First-principles data

compound	space group	case	method	remark	result
Hg2Mg3Se5	I-4m2	-	LAK	-	calculated electronic band gap 1.2 eV
BaFe2LaO5	P4/mmm	-	SevenNet-0 (machine-learned potential)	without LO-TO splitting	ω_max(Γ) 429 cm^-1
Cu3IrNi3	I4mm	-	MACE-MPA-0 (machine-learned potential)	-	elastic modulus C44 106.2 GPa; ν (Hill average) 0.337; polycrystalline longitudinal elastic wave velocity v_l 5.021 km s⁻¹; aggregate shear-wave velocity V_S 2.489 km s⁻¹; elastic-constant Debye temperature T_D 363.5 K
SrPdH6	R-3m	-	DFT (PBEsol)	-	bulk modulus 38 GPa
GeRb2Sb2	Ibam	-	rVV10	-	calculated electronic band gap 0.4 eV
C26H34N4	P-1	under 1 GPa	r²SCAN+rVV10	-	calculated minimum direct band gap 1.800 eV
Si3C2Ge	C222	at 3 GPa	AM05	-	electronic density of states near the Fermi level (within about 0.4 eV) 0.114 states/eV per atom
AlCo4Ti5	P4/mmm	-	r2SCAN meta-GGA	-	electronic density of states near the Fermi level (within about 0.2 eV) 0.577 states/eV per atom; spin polarization near the Fermi level 64.81 %; largest atomic spin magnetic moment 1.473 Bohr magnetons
AlCuW	I4mm	-	r2SCAN meta-GGA	-	electronic density of states near the Fermi level (within about 0.2 eV) 0.363 states/eV per atom; Fermi velocity averaged over the Fermi surface 5.482 10⁵ m/s
coesite (SiO2)	C2/c	+1% biaxial strain in the (100) plane	mBJ	-	m_h* (harmonic average over directions) 5.023 mₑ
Ag2I6Te	R-3	-	optB88-vdW	-	lowest zone-centre optic mode frequency (negative when imaginary) 20.09 cm^-1
AuNi2Sn	P4/mmm	-	MACE-MPA-0 (machine-learned potential)	-	mean atomic volume 15 Å³/atom
Rh4NiCu	P3m1	-	SCAN	doubtful: the cell isn't fully relaxed	mean atomic volume 13 Å³/atom
C5H4F2OS2	C2/c	-	HSE06+D3(BJ)	doubtful	m_h* (harmonic average over directions) 3.765 mₑ
CuInW2S8	C2/c	-	HSE06 hybrid DFT	-	calculated minimum direct band gap 1.192 eV
CdZnSSe	R3m	+1.12% shear strain between [1-100] and [0001]	r2SCAN meta-GGA	-	average nearest-neighbour interatomic distance 2.438 Å; min. S–1NN distance 2.322 Å; maximum distance from S to its first-shell neighbors 2.524 Å